Zn₂SnO₄ (001) [Imma] [spinel (100)] on a Ba₂ZnO₃ (010) [C2/c] substrate by r2SCAN+rVV10 => work of separation W_sep 1.59 J/m², shortest interatomic distance across the interface 1.90 Å, interface dipole barrier 2.79 eV
Cu (100) [Fm3̄m] on a RbO (011) [Immm] substrate by r2SCAN+rVV10 (remark: this method failed a lab check: work of separation) => work of separation W_sep 0.470 J/m²